formula & symmetry & system & method & mean atomic volume [A^3/atom] \\
\hline
tetragonal RhNiZn$_2$ intermetallic & #123 & - & LDA & 12 \\
tetragonal Ti$_6$MoWCo$_4$ intermetallic & #139 & - & optB88-vdW & 14 \\
rhombohedral CdZn$_4$Se$_4$Te & #160 & 0.5 GPa & r²SCAN & 25 \\
TiRhCu2 & P4/mmm & - & HSE06 & 13 \\
cubic lithium thallium arsenide (Li$_2$TlAs) & #225 & - & r2SCAN+D3(BJ) & 18 \\
tetragonal yttrium molybdenum germanide (YMoGe) & #129 & - & rMS-RPBEl & 20 \\
tetragonal SrCdAgSn$_2$ intermetallic & #119 & - & PET-OMat-S (machine-learned potential) & 28 \\
monoclinic MgZn$_2$Cd$_3$Se$_3$Te$_3$ & #8 & - & GGA-PBEsol & 29 \\
tetragonal Fe$_3$Pt$_2$Pd intermetallic & #123 & - & optPBE-vdW & 14 \\
2H-YCuO2 & P63/mmc & - & PET-OMat-S (machine-learned potential) & 16 \\
B4P3Sb & Amm2 & - & GFN1-xTB (tight binding) & 13 \\
orthorhombic hafnium tantalum boride (HfTaB$_2$) & #38 & - & r²SCAN & 12 \\
rhombohedral In$_2$PSb & #160 & 3 GPa & r²SCAN & 29 \\
B3AlP3As & Amm2 & at 1.5 GPa & MACE-MPA-0 (machine-learned potential) & 14 \\
In3Ga4PAs6 & Cm & - & GGA-PBEsol & 25 \\
LaYO3 & P63/mmc & - & SevenNet-0+D3(BJ) (machine-learned potential) & 17 \\
orthorhombic Sc$_3$InO$_4$Cl$_2$Br$_2$ & #42 & - & r2SCAN+D3(BJ) & 20 \\
tetragonal Mo$_2$RuNi intermetallic & #123 & - & HSE06 & 13 \\
tetragonal hafnium tantalum molybdenum carbide (HfTa$_2$Mo$_3$C$_6$) & #123 & - & r2SCAN+D3(BJ)-ATM & 11 \\
La2Rh2AlSi & P4mm & - & HSE06 & 22 \\
orthorhombic K$_2$AuBrCl$_3$ & #38 & - & GGA-PBEsol & 30 \\
orthorhombic Sc$_2$AlGa intermetallic & #38 & - & HSE06 & 20 \\
orthorhombic HfTiGe$_2$O$_8$ & #65 & - & PET-MAD-S 1.6 (machine-learned potential) & 10 \\
Mo3Bi & Pm-3n & - & LDA & 17 \\